First-principles data

Formula & Symmetry & Functional & Density of states N(E) averaged over approximately EF ± 0.2 eV [states/eV per atom] & DOS spin polarization near EF [%] & max. atomic spin moment ms [μ_B] \\
\hline
rutile VO2 & P42/mnm & MS2 & 0.367 & 100 & 1.098 \\